Computed values

## reaction Ir(MeCp)(chd)* → Ir(chd)* + (MeCp)* on Ir(100), chd: 1,3-cyclohexadiene
rev-vdW-DF2 results
remark: this method missed its lab check
ETS − E(gas-phase reactant): -3.95 eV

## the reaction Rh(Me-amd)(CO)2* → Rh(CH3NC(CH3)NCH2)(CO)2* + H* on Rh(111) precovered with 7.6 CO per nm², 1.57 nm² cell, Me-amd: N,N'-dimethylacetamidinate
rev-vdW-DF2 results
remark: this method missed its lab check on clean surfaces' barriers; any barrier to entering the layer is left out
ETS − E(gas-phase reactant): -2.18 eV